First-principles data

La3Pt4Zn4 [Immm] (r2SCAN structure, axes a < b < c) was studied in r²SCAN+SOC, where its ballistic conductance per area (across the (001) plane) equals 0.251 ×10¹⁵ S/m², its ballistic conductance per area (across the (100) plane) equals 0.435 ×10¹⁵ S/m², its ballistic conductance per area (across the (010) plane) equals 0.322 ×10¹⁵ S/m², its ballistic conductance per area (across the (110) plane) equals 0.431 ×10¹⁵ S/m², its ballistic conductance per area (across the (101) plane) equals 0.425 ×10¹⁵ S/m² and its ballistic conductance per area (across the (011) plane) equals 0.306 ×10¹⁵ S/m².
SrPtIn [Pnma, orthorhombic] (r2SCAN cell and atomic positions, with c > a > b) was studied in r²SCAN, where its ballistic conductance per area (across the (111) plane) equals 0.459 ×10¹⁵ S/m².
Within r²SCAN+SOC, CaF2-type PtAl₂ (remark: not checked against measurements) is found to have a ballistic conductance per area (across the (001) plane) of 0.866 ×10¹⁵ S/m², a ballistic conductance per area (across the (110) plane) of 0.860 ×10¹⁵ S/m², a ballistic conductance per area (across the (111) plane) of 0.896 ×10¹⁵ S/m² and a ballistic conductance per area (mean over all planes) of 0.875 ×10¹⁵ S/m².
Re₂P [Pnma, orthorhombic] (r2SCAN cell and atomic positions, with c > a > b) was studied in HSE06, where its ballistic conductance per area (across the (001) plane) equals 0.586 ×10¹⁵ S/m², its ballistic conductance per area (across the (100) plane) equals 0.456 ×10¹⁵ S/m², its ballistic conductance per area (across the (010) plane) equals 0.569 ×10¹⁵ S/m², its ballistic conductance per area (across the (110) plane) equals 0.533 ×10¹⁵ S/m², its ballistic conductance per area (across the (101) plane) equals 0.507 ×10¹⁵ S/m² and its ballistic conductance per area (across the (011) plane) equals 0.585 ×10¹⁵ S/m².
Within r²SCAN, Ca₂Pd₃Sb₄ [I4/mmm, tetragonal] (r2SCAN-optimized geometry) is found to have a ballistic conductance per area (across the (001) plane) of 0.126 ×10¹⁵ S/m², a ballistic conductance per area (across the (100) plane) of 0.431 ×10¹⁵ S/m², a ballistic conductance per area (across the (110) plane) of 0.469 ×10¹⁵ S/m², a ballistic conductance per area (across the (101) plane) of 0.430 ×10¹⁵ S/m² and a ballistic conductance per area (across the (111) plane) of 0.468 ×10¹⁵ S/m².
A15 Mo₃Al (r2SCAN-optimized geometry) was studied in PBEsol, where its ballistic conductance per area (across the (001) plane) equals 0.554 ×10¹⁵ S/m², its ballistic conductance per area (across the (110) plane) equals 0.488 ×10¹⁵ S/m² and its ballistic conductance per area (across the (111) plane) equals 0.497 ×10¹⁵ S/m².
Y₂Ni₁₂As₇ [P-6, hexagonal] (r2SCAN-optimized geometry) was studied in PBEsol, where its ballistic conductance per area (across the (0001) plane) equals 0.396 ×10¹⁵ S/m², its ballistic conductance per area (across the (10-10) plane) equals 0.177 ×10¹⁵ S/m², its ballistic conductance per area (across the (11-20) plane) equals 0.178 ×10¹⁵ S/m² and its ballistic conductance per area (across the (10-11) plane) equals 0.373 ×10¹⁵ S/m².
Within HSE06, ZrPtAl [P-62c, hexagonal] (r2SCAN-optimized geometry) is found to have a ballistic conductance per area (across the (0001) plane) of 0.400 ×10¹⁵ S/m², a ballistic conductance per area (across the (10-10) plane) of 0.185 ×10¹⁵ S/m², a ballistic conductance per area (across the (11-20) plane) of 0.189 ×10¹⁵ S/m² and a ballistic conductance per area (across the (10-11) plane) of 0.295 ×10¹⁵ S/m².
Within LAK, BaCuP [P6₃/mmc, hexagonal] (r2SCAN-optimized geometry) is found to have a ballistic conductance per area (across the (0001) plane) of 0.0365 ×10¹⁵ S/m², a ballistic conductance per area (across the (10-10) plane) of 0.0567 ×10¹⁵ S/m², a ballistic conductance per area (across the (11-20) plane) of 0.0567 ×10¹⁵ S/m² and a ballistic conductance per area (across the (10-11) plane) of 0.0548 ×10¹⁵ S/m².
CrB-type ScSi was studied in PBEsol (remark: not checked against measurements), where its ballistic conductance per area (across the (001) plane) equals 0.841 ×10¹⁵ S/m², its ballistic conductance per area (across the (100) plane) equals 0.261 ×10¹⁵ S/m², its ballistic conductance per area (across the (010) plane) equals 0.335 ×10¹⁵ S/m², its ballistic conductance per area (across the (110) plane) equals 0.281 ×10¹⁵ S/m², its ballistic conductance per area (across the (101) plane) equals 0.644 ×10¹⁵ S/m² and its ballistic conductance per area (across the (011) plane) equals 0.793 ×10¹⁵ S/m².
orthorhombic TiNiSi [Pnma] (r2SCAN structure, axes b < a < c) was studied in r²SCAN, where its ballistic conductance per area (across the (111) plane) equals 0.0752 ×10¹⁵ S/m².
inverse perovskite Sc₃AlC (r2SCAN-optimized geometry) was studied in HSE06 (remark: its Fermi surface is small, so slight doping could change this greatly), where its ballistic conductance per area (across the (001) plane) equals 0.0490 ×10¹⁵ S/m², its ballistic conductance per area (across the (110) plane) equals 0.0447 ×10¹⁵ S/m² and its ballistic conductance per area (across the (111) plane) equals 0.0454 ×10¹⁵ S/m².